With LDA, we obtain for monoclinic CTi2O6 [C2, #5] (remark: doubtful: it includes the strain energy of another functional's geometry) an E_f of -2.6 eV per atom.

Calculations on rhombohedral TiReS2Se2 [R3m, #160] with PBE+D3(BJ) yield an E_f of -0.7 eV per atom.

With PBE, we obtain for orthorhombic LaLuAl2O6 [Pmma, #51] an E_f of -3.3 eV per atom.

Calculations on hexagonal Cd2SSe [P63mc, #186] with PBE yield an E_f of -0.7 eV per atom.

Calculations on cubic MgCdTi4O8 [F-43m, #216] with rSCAN (remark: doubtful: it includes the strain energy of another functional's geometry) yield an E_f of -2.9 eV per atom.

With PBE+rVV10L, we obtain for tetragonal CuInSn2P4 [I-4, #82] (remark: doubtful: it includes the strain energy of another functional's geometry) an E_f of -0.1 eV per atom.

With LDA, we obtain for monoclinic InGa3AlPAs4 [Cm, #8] (remark: doubtful: it includes the strain energy of another functional's geometry) an E_f of -0.3 eV per atom.

With MACE-MPA-0 (machine-learned potential), we obtain for Ta4NbMo3C4 [Pm] an E_f of -0.4 eV per atom.

With PBE, we obtain for orthorhombic W2MoSi6 [Fmmm, #69] an E_f of -0.4 eV per atom.

With r²SCAN+D4, we obtain for MgZnO2 [Cm] (Cm order with 54% unlike pairs) (remark: doubtful: it includes the strain energy of another functional's geometry) an E_f of -2.3 eV per atom.

With PBE+U, we obtain for orthorhombic KEuSb3 [Fddd, #70] an E_f of -0.5 eV per atom.

With r2SCAN, we obtain for hexagonal Co8SiGe3 [P-6m2, #187] (remark: doubtful: it includes the strain energy of another functional's geometry) an E_f of 0.0 eV per atom.

With PBE, we obtain for trigonal InAl5N6 [P3m1, #156] an E_f of -1.0 eV per atom.

Calculations on rhombohedral Ca2Zn3O5 [R3m, #160] with LAK (remark: doubtful: it includes the strain energy of another functional's geometry) yield an E_f of -2.2 eV per atom.

With r2SCAN, we obtain for tetragonal PbSrZr2O6 [P4/mmm, #123] an E_f of -3.2 eV per atom.

With LAK, we obtain for trigonal CsAg3O2 [P-3m1, #164] (remark: doubtful: it includes the strain energy of another functional's geometry) an E_f of -0.6 eV per atom.